compound, case, functional, remark, width of a shear domain wall in the Frenkel–Kontorova model [nm]
parallel MoSi2N4 bilayer with the top layer sliding from AbBcBbA BcCaCcB to AbBcBbA CaAbAaC stacking, "4 GPa pressure applied perpendicular to the layers, first letter is the lowest site, anion sites in capitals", rev-vdW-DF2, the same calculation in r2SCAN+rVV10 missed its lab check, 4.94
"WSSe bilayer sliding from AbA BcB to AbA CaC stacking, lower layer S-W-Se and upper layer Se-W-S from the bottom", "under +4% biaxial strain, stacking listed bottom to top, anions in uppercase", rev-vdW-DF2, the same calculation in r2SCAN+rVV10 missed its lab check; sensitive to the choice of valence shells, 3.68
bilayer of H-WSTe (Te-W-S from the bottom) on H-WSTe (S-W-Te from the bottom) sliding from AbA BcB to AbA CaC stacking, "bottom-up stacking notation, uppercase anions", LDA, the same calculation in r2SCAN+rVV10 missed its lab check, 4.25
a parallel bilayer of WSi2N4 sliding from AbBcBbA BcCaCcB to AbBcBbA CaAbAaC stacking, "under a vertical pressure of 1 GPa, sites lettered from the bottom, anions in capitals", r²SCAN+rVV10, this method missed its lab check, 6.49